compound & symmetry & case & method & remark & result & measured \\
\hline
hydroxyl-covered monoclinic ZrO₂(-111) with a bridging OH density of 4.5 × 10¹⁴ cm⁻² & - & Ta atom (bonded to 5 N, and to O of the surface) of intact adsorbed Ta(NMe2)5, coverage 0.75 per nm² & PBEsol ΔSCF on r2SCAN+rVV10 geometries & its lab check passed, but had no case like this; its calibration, in a metal, may not carry over; at best metastable, as a reacted form is lower; a bond of the surface opens; less sure for a transition metal in a compound & core-level Ta 4f7/2 binding energy (from the vacuum level of the adsorbate-free surface, calibrated to one measured line) 28.06 eV & - \\
NH₂NH on NH-precovered Ir(211) (9.1 NH/nm²) & - & 1.09 nm² cell & RPBE//rev-vdW-DF2 & the same calculation in rev-vdW-DF2 missed its lab check on clean surfaces; the layer rearranges into a higher form than its reference, and a lower one may exist & formation energy (against NH3(g) and H2(g)) 2.38 eV; change in adsorption energy from the clean surface (positive if weaker) 1.33 eV & - \\
tetragonal SrTiO₃ & - & Ru_Ti, charge -1, spin 1/2, about C4h symmetry, nucleus: Ru with 6 O at 1.99 to 2.03 Å, part of the defect and with the most spin & PBEsol on HSE06 geometries & transition-metal guests' couplings missed their lab check; some of the distortion may be the host's own; the orbital term is left out, and may be large & isotropic ¹⁰¹Ru hyperfine coupling a 49.6 MHz; axial ¹⁰¹Ru hyperfine coupling b (A∥ = a + 2b) 29.3 MHz & - \\
reaction RuF₅* → RuF₄* + F* on Al-terminated RuAl(100) precovered with 5.6 CH₃ per nm² & - & 1.07 nm² cell & RPBE//rev-vdW-DF2 & the layer rearranges into a higher form than its reference, and a lower one may exist; any barrier to entering the layer is left out & energy of the transition state relative to the gas-phase reactant -4.93 eV & - \\
4H-SiC & P6₃mc & F_C–Sc_Si pair, 4H polytype, charge -1, spin 1/2, on the hexagonal site of Si and the quasi-cubic site of C, about Cs symmetry, nucleus: F with 1 Si at 1.61 Å and 1 Sc at 2.02 Å, part of the defect, 2.02 Å from the atom with the most spin & DD-PBE0 on HSE06 geometries & - & isotropic ¹⁹F hyperfine coupling a 40.5 MHz; axial ¹⁹F hyperfine coupling b (A∥ = a + 2b) 52.5 MHz; net spin on the atom (in its Voronoi cell) 0.051 electrons & - \\
SrHfO₃ (perovskite, 8 f.u.) with 1 In-for-Hf and 1 Nb-for-Hf substitutions & - & lowest arrangement found, stress-free, space group P-1 & r2SCAN+rVV10 & not checked against measurements & effective coordination number of Hf 6; largest displacement of Hf from its ideal site 0.00 Å; mean bond length of Nb 1.994 Å; shortest bond of Nb 1.951 Å; effective coordination number of Nb 5.9; largest displacement of Nb from its ideal site 0.00 Å & - \\
C-type Sc₂O₃ & - & Be_Sc, on the 24d site with 6 O neighbours at a mean 2.12 Å, with the pure elements as reservoirs & rev-vdW-DF2 with HSE06 band edges & not checked against measurements & formation energy with Fermi level in mid gap 4.48 eV; most stable charge with Fermi level in mid gap -1 e & - \\
the reaction SiH3CH3* → SiH2CH3* + H* on Si-terminated TaSi2(10-12) precovered with 7.9 CH3 per nm² & - & 1.53 nm² cell & r2SCAN+rVV10//rev-vdW-DF2 & not checked against measurements; the surface itself rearranges; the layer rearranges into a lower form than its reference; an adsorbed state may be short-lived; the layer rearranges into a higher form than its reference, and a lower one may exist; the layer has a lower arrangement that the search missed & reaction energy (each species adsorbed separately) -0.58 eV & - \\
Si(GeH₃)(OH)₂-GeH₃ SiGe cluster at the second transition state of aqueous HO₂⁻ oxidation of its Si-Ge bond & - & 2 further explicit waters, etchant at 1 mol/L, multistep oxidation; at this point: Ge-O forms, Si-Ge breaks, O-O breaks and H transfer & ωB97M-V/SMD//B3LYP-D4 & - & Si-Ge Wiberg bond order (bond to the leaving group) 0.57; intrinsic atomic orbital charge on the central Si 1.35 e; intrinsic atomic orbital charge on the leaving Ge 0.01 e & - \\
clean (110) surface of tantalum & - & O atom (bonded to 3 Ta of the surface) of adsorbed atomic O, coverage 0.81 per nm² & r2SCAN+rVV10 & - & shortest bond length O-Ta (to the surface) 2.03 Å; longest bond length O-Ta (to the surface) 2.07 Å; height above the adsorbate-free surface's top heavy atom 1.1 Å & - \\
atomic I adsorbed on Ru/Si-terminated CsCl-type RuSi(110) precovered with 16.5 Ru per nm² & - & 0.97 nm² cell & rev-vdW-DF2 & the program warned about an electronic state & shortest bond from adsorbate I to surface Ru 2.65 Å & - \\
Si-doped m-Hf₀.₇₅Zr₀.₂₅O₂ (P21/c), 6.25 cat% Si & - & stress-free, one quasi-random Hf23Zr7Si2O64 cell & r2SCAN+rVV10 & not checked against measurements & energy relative to the polar Pca21 phase -39.2 meV per formula unit & - \\
R3m InGaZnO₄ with Ta substituted for 6.25% of the Zn atoms (7.7×10²⁰ cm⁻³) & - & crystal with Ga and Zn in separate layers, periodic array of neutral dopants, at the undoped r2SCAN lattice, site symmetry m, no spin-orbit coupling & TASK on r2SCAN geometries & not checked against measurements & Fermi level above the conduction band edge (undoped host with as many electrons in rigid bands) 1.644 eV; density of states at the Fermi level (undoped host with as many electrons in rigid bands) 2.7e+21 per eV per cm³ & - \\
(10-12)-oriented Co surface & P6₃/mmc & unreconstructed, terrace ending in a close pair of planes, vicinal to (10-11), second lowest-energy edge termination in PBEsol, whose least coordinated atom is Co with 7 neighbours & RPBE on rescaled PBEsol geometries & not checked against measurements & work function 4.31 eV & Co (phase not stated): work function 5 eV (clean surface in vacuum) \\
wurtzite BeO & - & B_Be–Li_Be pair, in its lowest form at each charge & HSEsol & not checked against measurements & lowest principal value of the elastic dipole (positive if it expands the crystal) (charge +1, Fermi level at the valence band top) -0.4 eV; middle principal value of the elastic dipole (positive if it expands the crystal) (charge +1, Fermi level at the valence band top) 4.0 eV; highest principal value of the elastic dipole (positive if it expands the crystal) (charge +1, Fermi level at the valence band top) 7.9 eV & - \\
α-cristobalite SiO2(101) with 4.9 F per nm² & - & N atom (bonded to 2 C and Zr, and to Si of the surface) of intact adsorbed Zr(NMe2)4, coverage 0.61 per nm² & r2SCAN on r2SCAN+rVV10 geometries & at best metastable, as a reacted form is lower & Bader charge of N (ground state) -1.47 e; Bader charge of N (with the core hole, counting its charge) -1.31 e; adsorbate's gain of Bader electrons with the core hole (which overstates the charge transfer) 0.15 & - \\
the reactant complex of the gas-phase ligand exchange TaHCl4 + BH3 → TaH2Cl3 + BH2Cl & - & singlet & ωB97X-D3(BJ) & - & Ta-Cl distance (bond that the reaction breaks) 2.30 Å; Ta-Cl Mayer bond order (bond that the reaction breaks) 1.20; B-H distance (bond that the reaction breaks) 1.26 Å; B-H Mayer bond order (bond that the reaction breaks) 0.61; Ta-H distance (bond that the reaction forms) 2.03 Å; Ta-H Mayer bond order (bond that the reaction forms) 0.32 & - \\
F⁻-induced Ge–O bond scission in the SiGe model cluster GeH₂(SiH₃)-OH in water & - & 3 further explicit waters, etchant at 1 mol/L, associative path & ωB97M-V/C-PCM//B3LYP-D4 & this method missed its lab check; the change with temperature is unreliable; rough, as its top isn't a saddle & log10 of the Eyring rate per bond in s⁻¹ (80 °C, 1 mol/L of etchant) -1.8 & - \\
amorphous phase of In-Ga-Zn-O with 3:1:1 cation stoichiometry & - & In atom (neighbours O at 2.15, 2.18, 2.21, 2.23, 2.24 and 2.29 Å; nearest metal Zn at 3.14 Å; 2.35 Å from the defect) at interstitial H (charge +1; as a hydroxyl; nearest metals In at 2.4 Å, Zn at 2.5 Å, Zn at 2.6 Å, In at 2.6 Å and In at 2.6 Å) & HSE06 on r2SCAN geometries & such values missed their lab check, which had only other elements; a learned potential made the glass & quadrupole coupling C_Q of ¹¹⁵In 192 MHz; field-gradient asymmetry η 0.16 & - \\
clean (111) surface of platinum & - & surface Pt atom (bonded to 3 Pt, and to 2 C and Al of the adsorbate; 1.8 Å above the adsorbate-free surface's top heavy atom) beside the adsorbed product of the step AlMe2* → AlMe* + Me* (earlier: AlMe3 monomer dissociates at its bond to Me), coverage 0.94 per nm² & r2SCAN ΔSCF on r2SCAN+rVV10 geometries & its lab check passed, but had no case like this; one Me had left the Al atom beforehand, which the equation doesn't show; the program warned about the relaxation's electronic state; the product may have lower forms & core-level Pt 4f7/2 binding energy (from the Fermi level, calibrated to one measured line) 71.63 eV; core-level Pt 4f7/2 binding-energy shift (relative to the substrate's own line) 0.57 eV; initial-state part of the Pt 4f7/2 shift (relative to the substrate's own line) -0.30 eV; final-state (screening) part of the Pt 4f7/2 shift (relative to the substrate's own line) 0.87 eV & - \\
bare NiSi(010), in the setting Pnma, whose b is the shortest axis & - & C atom (bonded to 2 H and O, and to Si of the surface) of intact adsorbed HCHO, coverage 0.89 per nm² & RPBE ΔSCF on r2SCAN+rVV10 geometries & its lab check passed, but had no case like this; the thin slab distorts; the surface is metastable, as it has a lower form & core-level C 1s binding energy (from the Fermi level, calibrated to one measured line) 285.06 eV & - \\
Pt₂Al₃ & P-3m1 & freestanding 0.63-nm-thick (01-12)-oriented thin film, 9 atomic layers, 300 K, current along [2-1-10] & PBEsol + non-self-consistent spin-orbit coupling on rescaled r2SCAN geometries & not checked against measurements & ballistic conductance per width (Fermi level shifted by -0.2 eV) 4.20 G₀/nm; ballistic conductance per width (Fermi level shifted by -0.1 eV) 4.34 G₀/nm; ballistic conductance per width (Fermi level shifted by +0.1 eV) 3.73 G₀/nm; ballistic conductance per width (Fermi level shifted by +0.2 eV) 3.22 G₀/nm & - \\
wurtzite GaN & P6₃mc & Be_Ga–P_N pair, charge 0, spin 1/2, about Cs symmetry, nucleus: Ga with 4 N at 1.97 to 1.98 Å, 3.14 Å from the atom with the most spin & HSE06 & the isotropic part lacks core polarization & principal ⁶⁹Ga hyperfine value (smallest in size) -13.6 MHz; principal ⁶⁹Ga hyperfine value (middle in size) -16.3 MHz; principal ⁶⁹Ga hyperfine value (largest in size) -16.9 MHz & - \\
cleavage of the Si–N bond by aqueous H₂PO₄⁻ in the Si(CH₂SiH₃)(OH)₂-NHSiH₃ cluster model of SiCN & - & 3 further explicit waters, etchant at 1 mol/L, associative path & r2SCAN-D4/SMD//B3LYP-D4 & this method missed its lab check; ωB97M-V's Si-N barriers are far below those from measured etch rates & Gibbs energy barrier at 25 °C (largest rise from the reactants or any minimum reached first) 54.3 kJ/mol; log10 of the Eyring rate per bond in s⁻¹ (25 °C, 1 mol/L of etchant) 3.3 & - \\
Ga7AlAs8 & F-43m & Au on Ga's site, an ordered alloy, on the 4a site with 4 As neighbours at a mean 2.46 Å & r2SCAN with HSE06 band edges & a further charge may be stable & highest stable charge 0.00 e; lowest stable charge -2 e & - \\
the gas-phase dissociative electron attachment e⁻ + BMe2(OPh) → BMe2⁻ + OPh & - & - & CCSD(T)//ωB97X-D3(BJ) & not checked against measurements & thermochemical threshold energy at 0 K 4.98 eV & - \\
ZrN & Fm-3m & under a constant hydrostatic tension of 2 GPa, in tension along [111], other stresses relaxed, stress and strain counted from the hydrostatic state & RPBE & - & true tensile stress (at 1% tensile strain) 2.94 GPa; true tensile stress (at 2.5% tensile strain) 7.35 GPa; true tensile stress (at 5% tensile strain) 14.5 GPa; true tensile stress (at 7.5% tensile strain) 21.7 GPa; true tensile stress (at 10% tensile strain) 28.7 GPa; true tensile stress (at 12.5% tensile strain) 35.4 GPa & - \\
θ-Al₂O₃ & - & Mg_Al–Mg_Al pair, charge +1, spin 3/2, on the Al site with 4 O at a mean 1.77 Å and the Al site with 6 O at a mean 1.93 Å, about C1 symmetry, nucleus: O with 1 Al at 1.88 Å and 2 Mg at 1.91 to 2.06 Å, with the most spin & HSE06 & - & isotropic ¹⁷O hyperfine coupling a -15.0 MHz; axial ¹⁷O hyperfine coupling b (A∥ = a + 2b) -42.2 MHz; quadrupole coupling eQVzz/h of ¹⁷O -15.3 MHz; field-gradient asymmetry η 0.17; net spin on the atom (in its Voronoi cell) 0.854 electrons; net s spin on the atom (in its PAW sphere) 0.012 electrons & - \\
hydroxylated m-HfO₂(-111) with 2.3 terminal and 2.3 bridging OH groups per nm² & - & band of the scissor of CH2 bonded to Al and C (2 modes per cell) at the reacting site after the step O-H* + AlEt3 → O-AlEt2* + C2H6, 1.3 nm² cell & rev-vdW-DF2 & not checked against measurements; the product may have lower forms & infrared intensity (per cell, field normal to the surface) 4.4 km/mol & - \\
ordered Mg₀.₅Zn₀.₅O & Pmc2₁ & Si_Mg, an ordered alloy, with the pure elements as reservoirs & HSE06 & not checked against measurements & formation energy with Fermi level in mid gap -1.82 eV; most stable charge with Fermi level in mid gap 2 e; formation energy with Fermi level at valence band top (charge +2) -5.68 eV & - \\
Rh(CH2CHCH2)3 adsorbed on Rh(211) precovered with 7.3 CO per nm² & - & 1.78 nm² cell & RPBE//rev-vdW-DF2 & the same calculation in rev-vdW-DF2 missed its lab check on clean surfaces; an adsorbed state may be short-lived & adsorption energy (negative if bound) 1.67 eV & - \\
pristine AlN (10-10) facet & - & reacted Cl2 (split into Cl (on Al) and Cl (on N)), coverage 1.08 per nm² & r2SCAN on r2SCAN+rVV10 geometries & other products may be lower & shift of the vacuum level by the adsorbate (relative to the adsorbate-free surface) 0.59 eV & - \\